Computed values

Task: estimate the r2SCAN meta-GGA result for a neutral O vacancy defect in wolframite InTaO₄ (P2/c) (site 4g at 0.29 0.4 0.06, O-rich).
Answer: formation energy 5.1 eV

Measurements on Ag (Fm-3m) find a vacancy formation energy of 1.1 eV (monovacancy).
Task: estimate the r2SCAN meta-GGA result for a neutral Ag vacancy in 4H-Ag (P63/mmc) (site 2a at 0 0 0, Ag-rich).
Answer: formation energy 0.8 eV

Q: What does r2SCAN meta-GGA give for a neutral Si vacancy defect in La₂SiO₅ (P2₁/c) (Si-rich)?
A: The formation energy is 12.1 eV.

Task: estimate the r2SCAN meta-GGA result for a neutral Co vacancy defect in Co₃B (Pnma) (site 4c at 0.02 0.25 0.13, Co-rich).
Answer: formation energy 1.5 eV

Q: What does r2SCAN meta-GGA give for a neutral Cr vacancy defect in C40 CrSi₂ (P6₂22) (Cr-rich)?
A: The formation energy is 2.8 eV.

Q: What does r2SCAN meta-GGA give for a neutral F vacancy in Zn3Sb4O6F6 (I-43m) (F-rich)?
A: The formation energy is 5.3 eV.

Task: estimate the r²SCAN+U result for a neutral Y vacancy defect in Y₃MoO₆ (R3̄) (Y-rich).
Answer: formation energy 7.5 eV

Q: What does r²SCAN+U give for a neutral Nb vacancy defect in FeNbO₄ (C2/m) (Nb-rich)?
A: The formation energy is 13.9 eV.